Computed values

r2SCAN+rVV10 run on BaP2S6 (C2/c) finished: distance to the next valence band = 0.15 eV
r2SCAN+rVV10 run on CaPaTaS6 (P-31c) finished: distance to the next valence band = 0.00 eV